First-principles data

Formula & System & Theory & Remark & C_Q (e²qQ/h) of ⁷¹Ga [MHz] \\
\hline
amorphous In-Ga-O with In:Ga = 1:5 & Ga atom (bonded to 4 O; 3.32 Å from the defect) at an O vacancy holding one H (charge -1; as H on metal; the missing O was bonded to 1 In and 2 Ga; nearest metals Ga at 1.8 Å, In at 2.1 Å, Ga at 2.1 Å, Ga at 3.4 Å and Ga at 3.6 Å) & HSE06 on r2SCAN geometries & such values missed their lab check; a learned potential made the glass; metals trap two of the electrons, and in HSE06 such forms are almost never as stable as charge +1 & -18.0 \\